Simulation summary

GGA-PBEsol run on Sb2POCl (1 0 0) [P4/nmm], 3.9 Å slab finished: E_vac − E_VBM = 5.0 eV
PBE+D3(BJ) run on GaIn3Se3S [P3m1], silicon substitutional on gallium (SiGa), 1-in-4 replacement finished: a-axis lattice constant = 3.939 Å, length of lattice vector c = 16.24 Å, average distance from the dopant site to its 4 nearest neighbors = 2.448 Å, ΔV/V (per-atom volumes) = 0.131 %
GGA-PBEsol run on D022 InPd3 finished: formation energy = -0.5 eV atom⁻¹
r²SCAN run on AlInPAs [P3m1], neutral missing indium atom (VIn), supercell of 36 atoms (remark: doubtful) finished: total spin magnetic moment of the cell = 0.500 μ_B, max. atomic spin moment m_s = 0.121 μ_B